Calculated properties

| formula | symmetry | case | functional | remark | result |
|---|---|---|---|---|---|
| orthorhombic Ga2SnO4 | Ama2, #40 | N-on-O substitution (site 1 of 3), 1/24 substitution | PBEsol | - | computed largest energy gap near the Fermi level 2.332 eV; computed E_LUMO − E_HOMO 0.309 eV |
| trigonal MoTiTe4 | P-3m1, #164 | Bi-on-Te substitution (site 1 of 4), 1/24 substitution | r2SCAN-L | doubtful: it includes the strain energy of another functional's geometry | substitutional energy 1.56 eV |
| L12 SnNi3 | - | W-on-Sn substitution, 1/8 substitution | rev-vdW-DF2 | doubtful: it includes the strain energy of another functional's geometry | substitutional energy -0.55 eV |
| SrPbGe | Pnma | - | MACE-MPA-0 (machine-learned potential) | - | incompressibility 36 GPa |
| Li3VO4 | P2/c | - | HSE06 | - | conduction-band effective mass 3.02 m₀ |
| trigonal Al2GaN2As | P3m1, #156 | - | r2SCAN | - | cell length a 3.377 Å; c lattice constant 16.91 Å |
| orthorhombic Pb3SeTe2 | Immm, #71 | (001) surface plane, film thickness 20.1 Å | PBEsol | - | E_vac − E_VBM 4.54 eV |
| orthorhombic Ni2Fe | Cmcm, #63 | (001) surface plane, film thickness 3.5 Å | HSE06 | doubtful: the cells may be in different spin or electronic states, so their differences needn't come from the stated change | vacuum work function 4.37 eV |
| trigonal TlGeVCl6 | P312, #149 | neutral H in an interstitial position, 27-atom supercell | r2SCAN+rVV10 | - | total spin magnetic moment of the cell 7 Bohr magnetons; largest local magnetic moment (spin contribution) 2.256 Bohr magnetons |
| CoCuInBi | Pmc21 | (010) surface, 5.5 Å film | HISS | doubtful | spin polarisation near the Fermi level 9.44 % |
| monoclinic Al5Pd6 | C2/m, #12 | Cd-on-Pd substitution (13-fold site), 1/18 substitution | r2SCAN | doubtful: a label or description may not fit the structure that was computed | cell length a 7.370 Å; lattice constant b 12.84 Å; c lattice constant 4.297 Å; average nearest-neighbor distance at the 13-coordinate dopant site 2.886 Å; lattice volume change on a per-atom basis 1.431 % |
| monoclinic VTa2TiSi8 | C2, #5 | neutral Ti on the Si site (next to 2 Si, 4 Ta and 2 V), 36-site supercell, all Δμ = 0 relative to the elemental phases | HSE06 | doubtful: it includes the strain energy of another functional's geometry | formation energy E_f -0.24 eV |
| tetragonal SnPbSr2O | P4/mmm, #123 | - | HSE06 | - | volume 26.3 Å³ per atom |
| tetragonal Pt7Mo | I4/mmm, #139 | neutral vacancy on the Mo sublattice, in the platinum-rich limit, using a cell of 40 atoms | PET-MAD-S 1.6 (machine-learned potential) | - | formation energy E_f -0.07 eV |
| monoclinic Al5InN4P2 | Cm, #8 | Fe-on-Al substitution (site 3 of 5), 1/15 substitution | PBEsol | - | substitutional energy 2.18 eV |
| monoclinic Ba2CN2I2 | C2/m, #12 | (010) surface plane, film thickness 4.7 Å | r2SCAN | - | surface energy γ 0.25 J/m^2 |
| trigonal Hf2ScB6 | P-31m, #162 | - | r2SCAN | - | cell length a 5.434 Å; c lattice constant 3.486 Å |
| tetragonal IrFe2Zr3 | P4/mmm, #123 | (110) surface plane, film thickness 4.5 Å | PBEsol | - | computed band gap Eg 0.00 eV |
| trigonal RuLaSbO6 | P312, #149 | (11-20) surface plane, film thickness 10.5 Å | N12 | - | conduction band minimum below the vacuum level 4.64 eV |
| ZrTiNi2Ge2 | R3m | - | r2SCAN | - | hole effective mass (harmonic mean over directions) 0.666 m₀ |
| Mg3TaIr4 | P4/mmm | neutral Ta vacancy, 32-atom cell, from the pure elements | PBEsol | - | formation energy E_f 5.85 eV |
| trigonal WNbS3Se | P3m1, #156 | Bi-on-S substitution (site 2 of 6), 1/24 substitution | BEEF-vdW | - | electronic density of states near the Fermi level (within about 0.4 eV) 0.459 states/eV per atom |
| tetragonal InNb3 | P4/mmm, #123 | (110) surface plane, film thickness 12.0 Å | r2SCAN | - | electronic density of states near the Fermi level (within about 0.2 eV) 0.823 states/eV per atom |
| Sc3Ru2Cu | P4/mmm | (110) surface, 9.1 Å film | r2SCAN | - | ⟨dNN⟩ 2.679 Å; film thickness (nucleus to nucleus) 6.903 Å; shortest interatomic distance 2.611 Å |
| orthorhombic MnTiSb | Pnma, #62 | (100) surface plane, film thickness 13.4 Å | PBEsol | doubtful | vacuum work function 3.56 eV |
| ScTiMn4 | F-43m | Zr substituting for Sc, 1 in 4 | MS0 | doubtful | electronic density of states near the Fermi level (within about 0.4 eV) 0.538 states/eV per atom; spin polarisation near the Fermi level -6.28 %; total spin magnetic moment of the cell 14.11 Bohr magnetons; largest local magnetic moment (spin contribution) 1.325 Bohr magnetons |
| tetragonal Al2In2PAs3 | P-4m2, #115 | neutral P on the In site, 32-atom supercell | r2SCANh | - | computed E_LUMO − E_HOMO 0.519 eV |
| hexagonal Au3Mg2Ca3 | P63/mcm, #193 | neutral Mg on the Ca site, 32-site supercell, all Δμ = 0 relative to the elemental phases | r2SCAN-L | doubtful: it includes the strain energy of another functional's geometry | formation energy E_f 0.54 eV |
| Hf5S5Se3Te2 | Cm | sheet, 1 layer | rVV10 | - | conduction band minimum below the vacuum level 4.94 eV |
| Ba2V3O9 | P21 | - | AM05 | - | largest local magnetic moment (spin contribution) 0.911 Bohr magnetons |
| CsZnAs | C2/m | - | TM | doubtful | hole effective mass (harmonic mean over directions) 0.307 m₀ |
| Ba2Au4AlGe3 | P-4m2 | - | WC | - | electronic density of states near the Fermi level (within about 0.4 eV) 0.441 states/eV per atom |